Computed values

We ran DD-r2SCAN on interstitial Fe in beta-Si3N4 (space group P63/m) (net spin 3 μB at charge -1 and 2 μB at charge -2, in a metastable form at charge -1) and found that its total mass-weighted distortion ΔQ (-1/-2) is 3.00 amu^½ Å and its largest atom displacement on changing charge state, -1/-2 is 0.33 angstrom.
When a Cl atom (bonded to S, and to Ru of the surface) of intact adsorbed SOCl2 on bare RuAl(110) (coverage 1.00 per nm²) is calculated with r2SCAN+rVV10 (remark: partly dissociated, with a bond stretched by over 18%; at best metastable, as a reacted form is lower), the d_Cl-S is 2.42 angstrom, the adsorbate–substrate bond distance d(Cl–Ru) is 2.39 angstrom and the vertical position with respect to the top non-H surface atom prior to adsorption is 2.4 angstrom.
When the gas-phase reaction Al(triaz)3 → Al(triaz)2 + triaz (triaz: 1,3-diisopropyltriazenido) is calculated with ωB97M-V//PBE0-D3(BJ) (remark: not checked against measurements), the BDE at 298 K is 457.1 kJ mol⁻¹, the reaction free energy at 298 K and 1 bar is 378 kJ mol⁻¹, the reaction free energy at 500 K and 1 bar is 323 kJ mol⁻¹ and the reaction free energy at 700 K and 1 bar is 270 kJ mol⁻¹.
When As replacing Ba in tetragonal perovskite barium titanate is calculated with r2SCAN with HSE06 band edges (remark: the perfect host is probably unstable at 0 K), the zero-phonon transition energy for electron capture by the q = +2 defect is 2.69 eV, the dFC (electron capture, initial charge state +2) is 1.31 eV, the average phonon energy ⟨ħω⟩ for electron trapping at a defect of charge +2 is 59 meV, the classical electron capture barrier for charge state +2 is 0.36 eV and the spectral width of the emission at T = 300 K (e⁻ capture, initial q = +2) is 0.73 eV.
We ran r2SCAN on r2SCAN+rVV10 geometries on a C atom (bonded to H and 2 C, and to 2 Mo of the surface; one of 2 alike) of intact adsorbed pyrrole on pristine molybdenum (110) substrate (at a coverage of 0.89/nm²) and found that its initial-state Bader charge of C (no core hole) is -0.33 e, its final-state Bader charge of C, including the core-hole charge is -1.20 e and its Bader electrons gained by the adsorbate upon core-hole creation (overestimates the charge transfer) is 0.82.
When Te on Pt's site at the intrinsic stacking fault on (111) in Pt (space group Fm-3m) is calculated with r²SCAN (remark: this method missed its lab check), the change in fault energy per 1% of sites, estimated for a dilute random solid solution is -15.2 mJ/m².
We ran scalar-relativistic r2SCAN on a neutral Ar atom interacting with a neutral V atom in vacuum (zero of energy at infinitely separated atoms, lowest electronic state obtained) (remark: not checked against measurements; r2SCAN's free V atom has a configuration that isn't the lowest in CCSD(T)) and found that its interaction potential at an internuclear distance of 0.8 Å is 189.4 eV, its interaction potential at an internuclear distance of 0.9 Å is 117.8 eV, its interaction potential at an internuclear distance of 1 Å is 78.55 eV, its interaction potential at an internuclear distance of 1.1 Å is 53.81 eV, its interaction potential at an internuclear distance of 1.2 Å is 36.89 eV and its interaction potential at an internuclear distance of 1.3 Å is 25.40 eV.
When the reaction O-H* + AlMe3 → O-AlMe2* + CH4 (first ligand exchange) on hydroxylated anatase TiO2(001) with 4.7×10¹⁴ cm⁻² terminal OH groups (A = 1.28 nm² per surface cell) is calculated with rev-vdW-DF2//r2SCAN+rVV10 (remark: not checked against measurements; other bonds change too), the energy change on going from the separated reactants to the separated products is -2.33 eV and the reaction energy from separated reactants to adsorbed products, before desorption is -2.14 eV.
We ran HSE06 on r2SCAN+rVV10 geometries on a free-standing Hf0.5Zr0.5O2 slab (parent phase: polar orthorhombic Pca21, orientation: (100), cation layers: 8) (c-axis polarization, alternating hafnium and zirconium planes, uncovered surfaces) (remark: not checked against measurements) and found that its surface energy σ (mean of both faces) is 1.5 J/m2, its energy with respect to the bulk monoclinic (P21/c) phase is 356.0 meV per cation, its energy of the parent bulk crystal relative to the bulk monoclinic (P21/c) phase is 66.5 meV per cation and its vacuum-level shift on going from the negatively to the positively polarised face is -0.30 eV.
When an O atom (bonded to 2 In and 1 Ga; 2.60 Å from the defect) at interstitial H (charge -1; as H on metal; nearest metals In at 1.9 Å, In at 1.9 Å, Ga at 2.7 Å, Ga at 2.8 Å and Ga at 3.3 Å) in In-Ga-O in the amorphous phase (In:Ga at. ratio 1:2) is calculated with r²SCAN (remark: such values missed their lab check; a learned potential made the glass; usually not the lowest form at this charge), the ¹⁷O C_Q is 5.56 MHz and the ηQ is 0.52.
We ran LDA on bilayer α-In2Se3 with oppositely polarized layers (tetrahedral sides outward) sliding from AbBcA BaCcB into AbBcA CbAaC registry (strain: -4% biaxial, stacking order: bottom → top, anions: uppercase) (remark: not checked against measurements; a layer's own planes slip at some shifts, so it may keep its form only by symmetry) and found that its line energy of a shear domain wall in the Frenkel-Kontorova model is 0.660 eV/nm, its FK-model line energy of a tensile stacking boundary is 1.285 eV/nm and its FK-model width of a tensile domain boundary is 6.84 nm.
When bis(tert-butylimido)bis(dimethylamido)molybdenum adsorbed on a full inhibitor layer of acetic acid (bound by AcOH + OH* → C2H3O2* + H2O; 3.4 per nm²), less one molecule per cell, on a-SiO2 (4.1 OH/nm²) (A = 1.45 nm² per cell) is calculated with rev-vdW-DF2//r2SCAN+rVV10 (remark: not checked against measurements; one patch of a glass that a learned potential made; the slab has a lower form), the non-dissociative adsorption energy (negative if bound) is -0.81 eV.
When Mo on Ga's site in zinc-blende GaAs (space group F-43m) (charge -1, no free-carrier scattering, 1e20 defects/cm³) is calculated with HSE06 (partly with r2SCAN force constants) + T-matrix and Boltzmann transport (remark: the same calculation in r2SCAN missed its lab check on dopants that give free carriers; the defect's scattering is probably a little low; the change in the bonds probably reaches beyond the atoms calculated; from a small supercell, whose images affect the defect strongly), the lattice contribution to the thermal conductivity at 200 K is 57.3 W/m-K, the lattice contribution to the thermal conductivity at 400 K is 28.6 W/m-K and the lattice contribution to the thermal conductivity at 600 K is 18.7 W/m-K.
When Y replacing Si in zincblende GeSi (chemically ordered cell, net defect charge +1, Y relaxes away from the substitutional site, carrier scattering of phonons omitted) is calculated with r2SCAN + T-matrix and Boltzmann transport (remark: this method missed its lab check on dopants that give free carriers; rough, as its electronic state depends on the k-points; the real, disordered material conducts heat much less well; sensitive to a small gap between the defect's levels), the 300 K lattice thermal conductivity at a defect density of 1E17 cm-3 is 126 W/m-K, the lattice thermal conductivity κL (300 K, 1e18 defects/cm³) is 116 W/m-K, the lattice thermal conductivity at 300 K for a defect concentration of 1 × 10¹⁹ cm⁻³ is 76.5 W/m-K and the phononic thermal conductivity at 300 K with 1 × 10²⁰ defects per cubic centimeter is 29.9 W/m-K.
We ran optB86b-vdW on r2SCAN geometries on Ag migration by the vacancy mechanism in CuAl2 (space group I4/mcm) (on Al's site, paired with a vacancy of Al) (remark: the same calculation in r2SCAN missed its lab check) and found that its activation energy of diffusion at a fixed vacancy concentration is 0.42 eV.
We ran rev-vdW-DF2 on adsorbed Ti(CH3CH(CH3)O)(NH3) on the nitrogen/titanium-terminated (100) surface of TiN (remark: this method missed its lab check) and found that its formation energy w.r.t. Ti(s) + CH4(g) + H2O(g) + NH3(g) + H2(g) is 0.52 eV.
When Ta on Al's site in wurtzite AlN (space group P63mc) (charge +2, no free-carrier scattering, 1e20 defects/cm³, averaged over directions) is calculated with PBEsol (partly with r2SCAN force constants) + T-matrix and Boltzmann transport (remark: the same calculation in r2SCAN missed its lab check on dopants that give free carriers; the defect's scattering is probably a little low), the κL reduction at 300 K is 70 % and the 1/κ_defective − 1/κ_pristine at 300 K is 7.3 m K/kW.
We ran B2GP-PLYP-D3(BJ)//ωB97X-D3(BJ) on the gas-phase dissociative electron attachment e⁻ + ZrCpMe2 → ZrMe2 + Cp⁻ (remark: not checked against measurements; a ground state's spin is unsure) and found that its thermodynamic threshold energy at 0 K is 2.90 eV.
When carbon incorporated at one Si lattice site 1.4 Å beneath the NiSi2(111) surface (Si-terminated) (C shifts off the site during geometry optimization) is calculated with BEEF-vdW on rescaled rev-vdW-DF2 geometries (remark: the same calculation in rev-vdW-DF2 missed its lab check on pure metals; metastable, as a structure with a displaced host atom lies lower), the substitution energy of C for Si (C referenced to gas-phase CH4 minus 2 H2, Si to solid Si) is 4.66 eV.
We ran PBEsol + non-self-consistent spin-orbit coupling on rescaled r2SCAN geometries on a free-standing 1.78 nm thick (10-10) film of TaN (space group P-6m2) (14 atomic layers, unlike faces with the top one Ta-terminated, 300 K, current along [1-210]) (remark: not checked against measurements) and found that its ballistic electrical conductance per unit width with a rigid -0.2 eV shift of the Fermi level is 10.9 G₀/nm, its ballistic electrical conductance per unit width with a rigid -0.1 eV shift of the Fermi level is 11.2 G₀/nm, its ballistic electrical conductance per unit width with a rigid +0.1 eV shift of the Fermi level is 7.72 G₀/nm and its ballistic electrical conductance per unit width with a rigid +0.2 eV shift of the Fermi level is 7.17 G₀/nm.
When interstitial C in β-Ga2O3 (space group C2/m) (charge +2, atom: O with 1 C at 1.31 Å and 1 Ga at 1.99 Å, 1.3 Å from the defect) is calculated with HSE06 ΔSCF on r2SCAN geometries (remark: such values missed their lab check), the O 1s XPS chemical shift vs. the equivalent site in the defect-free crystal is 3.25 eV and the O 1s XPS chemical shift vs. the mean of all oxygen sites in the defect-free crystal is 3.01 eV.
When the step Ir(CH2CHCHCH2)* + O* ⟶ CH2CHCHCH2O* + Ir* on the Ir(211) slab is calculated with harmonic transition-state theory on RPBE//rev-vdW-DF2 (remark: the saddle is only one stage's, and another may be higher; a much lower path may exist; DFT didn't follow the whole path), the log10 of the forward rate constant in s⁻¹ at 200 °C, per site at unit coverages is -20.3, the log10 of the forward rate constant in s⁻¹ at 300 °C, per site at unit coverages is -14.6, the log10 of the forward rate constant in s⁻¹ at 400 °C, per site at unit coverages is -10.6 and the lg(k_rev/s⁻¹) at 300 °C, site-normalised, unit coverages is -7.2.
We ran transition-state theory on rev-vdW-DF2//r2SCAN+rVV10 on the reaction O-[C3H9Si]* + HfCl4 → O-HfCl3* + [C3H9Si]Cl at a full inhibitor layer of (dimethylamino)trimethylsilane (bound by SiMe3(NMe2) + H* → SiC3H9* + C2H7N; 2.7 per nm²), less one molecule per cell, on a-Al2O3 (7.2 OH/nm²) (1.11 nm² supercell, gas pressure 10 Pa) (remark: not checked against measurements; one patch of a glass that a learned potential made; the slab has a lower form; with estimated vibrations) and found that its base-10 logarithm of the unimolecular rate constant from the adsorbed state in s⁻¹ at 250 °C is -3.6.
When the 13 O atoms (those within 4 Å of the defect) at interstitial H (charge -1; as H on metal; nearest metals In at 1.9 Å, In at 1.9 Å, Zn at 2.9 Å, Ga at 3.1 Å and Zn at 3.7 Å) in a-InGaZnO4 (cooling rate 270 K/ps) is calculated with r²SCAN (remark: not checked against measurements; a learned potential made the glass; usually not the lowest form at this charge; without the cell's charged background, about 0.2 eV higher per unit of positive charge), the average O 1s XPS binding-energy shift (initial-state approximation, referenced to the same atoms without the defect) is -0.16 eV.